Computed values

HSE06 run on SrCa2P2O8 (R-3m) finished: formation enthalpy = -3.0 eV atom⁻¹